Simulation summary

Formula & Space group & Case & Functional & Remark & Result \\
\hline
CH$_3$C(CH$_2$)C(CH$_3$)CHO(ads) → CH$_3$C(CH)C(CH$_3$)CHO(ads) + H(ads) on the Ru(10-15) surface & - & - & harmonic transition-state theory on rev-vdW-DF2 & this method missed its lab check on barriers & 200 °C forward rate constant, log10(k/s⁻¹) 4.9; 300 °C forward rate constant, log10(k/s⁻¹) 6.4; 400 °C forward rate constant, log10(k/s⁻¹) 7.4; log10 of the reverse rate constant in s⁻¹ at 300 °C, per site at unit coverages 7.5 \\
solid C8H24O12Si8 (SMILES C[Si]12O[Si]3(C)O[Si]4(C)O[Si](C)(O1)O[Si]1(C)O[Si](C)(O2)O[Si](C)(O3)O[Si](C)(O4)O1) & - & 1 formula unit per primitive cell of the R-3 molecular crystal & rev-vdW-DF2 & this method missed its lab check on differences between like compounds; this functional's sublimation energies depend on the pseudopotentials & vibrationless sublimation energy Δ$_{sub}$E at 0 K 150.7 kJ/mol; ΔH$_{sub}$(298 K) 148.0 kJ/mol; energy required to separate the crystal into isolated molecules frozen at their crystal geometry 152.4 kJ/mol; energy change upon gas-phase geometry optimization of a molecule extracted from the crystal -1.7 kJ/mol \\
InGaZnO$_4$ in the amorphous state & - & Zn atom (bonded to 4 O; 2.99 Å from the defect) at an O vacancy holding one H (charge +1; as H on metal; the missing O was bonded to 2 In, 1 Ga and 1 Zn; nearest metals Ga at 1.7 Å, In at 2.4 Å, Zn at 2.6 Å, In at 2.8 Å and Zn at 3.2 Å) & r²SCAN & not checked against measurements; a learned potential made the glass; without the cell's charged background, about 0.2 eV higher per unit of positive charge; with the core hole its sign may differ & initial-state Zn 1s core-level shift (CLS) from the mean Zn binding energy in the defect-free film -0.20 eV; defect-induced initial-state shift in the Zn 1s binding energy of the same atom 0.01 eV \\
CCHCO_ads on copper (111) & - & - & r2SCAN+rVV10//rev-vdW-DF2 & the same calculation in rev-vdW-DF2 missed its lab check & formation energy (gas-phase references: CH$_4$, H$_2$O, H$_2$) 6.57 eV \\
gas-phase formation of WO$_2$(CH$_3$O)Cl and HCl from WO$_2$Cl$_2$ and CH$_3$OH by protonolysis & - & - & PBE0-D3(BJ)//ωB97X-D3(BJ) & the same calculation in ωB97M-V missed its lab check on activation energies & activation enthalpy ΔH‡ at 298 K for the singlet pathway from isolated reactants 15.2 kJ/mol \\
beta-Ga2O3 & C2/m & interstitial Au & HSE06 & this charge state isn't settled & minimum Au–O interatomic distance in charge state +3 1.94 Å; minimum Au–O interatomic distance in charge state +1 1.96 Å \\
zinc-blende GaP & - & Fe$_{Ga}$ & HSE06 & this method missed its lab check & upper limit of the stable charge-state range 0.00 e \\
cubic Ir & Fm-3m, No. 225 & self-supporting film (orientation (111), thickness 3.11 nm), 14 layers of atoms, upper face decorated with ordered hydrogen adatoms (7.8 nm⁻²), J ∥ [10-1], T = 300 K, decomposed by projected weight in spheres around the atoms & r²SCAN & - & fraction of the ballistic conductance carried by surface states (more than 75% of their weight within 5 Å of the surface) 0.0 % \\
clean TiN(100) surface & - & surface Ti atom (bonded to 5 N, and to C of the adsorbate; level with the adsorbate-free surface's top heavy atom) beside intact adsorbed acetylacetone (enol), adsorbate coverage of 0.86 per nm² & RPBE ΔSCF on r2SCAN+rVV10 geometries & its lab check passed, but had no case like this & Ti 2p3/2 relative binding energy (substrate line set to zero) 0.14 eV \\
C6* chain scission to CCCCC* and C* over Si-terminated NbSi$_2$(10-12) & - & chain-C6: a chain of bare carbon atoms & harmonic transition-state theory on RPBE//rev-vdW-DF2 & the surface itself rearranges & 200 °C forward rate constant, log10(k/s⁻¹) -6.6; 300 °C forward rate constant, log10(k/s⁻¹) -3.0; 400 °C forward rate constant, log10(k/s⁻¹) -0.5; log10 of the reverse rate constant in s⁻¹ at 300 °C, per site at unit coverages 2.1 \\
vacuum-separated HfO$_2$ (011) slab containing 8 cation planes and constructed from the non-centrosymmetric orthorhombic structure (space group Pca2_1) & - & polar axis: c, cell area: 37 Å², adsorbed H$_2$O: 4 per face, H⁺ moved from positive to negative face: 1 & one-shot HSE06 on r2SCAN+rVV10 orbitals and geometries & this method missed its lab check; some molecules are loosely bound and turn easily; sensitive to the arrangement of H; the k-mesh can miss a band edge & ionization energy (IE) from the bulk VBM at the face with positive polarization charge 7.87 eV; IE from the bulk valence band edge (P⁻ face) 6.29 eV \\
a-InZnO (In:Zn = 1:3) & - & Zn atom (bonded to 4 O; 3.73 Å from the defect) at an O vacancy (charge +2; the missing O was bonded to 1 In and 3 Zn; nearest metals In at 2.1 Å, Zn at 2.3 Å, Zn at 2.7 Å, Zn at 3.1 Å and Zn at 3.2 Å) & LAK on r2SCAN geometries & such values missed their lab check; a learned potential made the glass & ⁶⁷Zn quadrupole coupling constant (C_Q) 26.3 MHz \\
the reaction CO* → C* + O* on N-terminated ε-TaN(10-11) & - & - & harmonic transition-state theory on r2SCAN+rVV10//rev-vdW-DF2 & the same calculation in rev-vdW-DF2 missed its lab check on barriers & 200 °C forward rate constant, log10(k/s⁻¹) 6.2; 300 °C forward rate constant, log10(k/s⁻¹) 7.4; 400 °C forward rate constant, log10(k/s⁻¹) 8.2; log10 of the reverse rate constant in s⁻¹ at 300 °C, per site at unit coverages -5.5; log10 of the reaction probability per incident gas molecule at 300 °C 0.0 \\
non-crystalline In–Ga–Zn oxide with [In]:[Ga]:[Zn] = 2:2:1 & - & O atom (bonded to 2 In and 1 Ga at 1.84 to 2.15 Å), defect-free, melt-quenched sample 8 & LAK on r2SCAN geometries & such values missed their lab check; a learned potential made the glass & oxygen-17 quadrupolar coupling C_Q 4.44 MHz \\
Ir(111)/Ru(0001) (coherent interface, interfacial solute: N) & - & 1 solute per 0.77 nm², 1:1 surface unit cell match, twist angle 0°, Ru strain 0.5% and 0.5% & r²SCAN & not checked against measurements; an idealized interface, with no sites tried inside the Ru; the conductor would break within itself first & free-surface segregation energy from an interstitial site in bulk Ir (negative if bound) (solute on the Ru fracture surface) -4.10 eV \\
a-Al$_2$O$_3$ functionalized with OH at 7.2 groups/nm² & - & Cl atom (in Cl2HSi; bonded to Si; one of 2 alike) of reacted SiHCl3 (split into Cl2H2OSi (with OH from the slab, with no bond to the surface) and Cl (on Al)), adsorbate coverage of 0.90 per nm² & r2SCAN on r2SCAN+rVV10 geometries & one small patch, and a learned potential made the glass; the surface is metastable, as it has a lower form; other products may be lower & net Bader charge of the chlorine atom in the ground state -0.75 e; Q$_{Bader}$ of Cl (final state, incl. core-hole charge) 0.04 e; ΔN$_{Bader}$ of the adsorbate (core-hole state minus ground state, overestimates charge transfer) 0.10; spread of the Cl 2p3/2 initial-state shifts across like atoms (highest minus lowest) 0.15 eV \\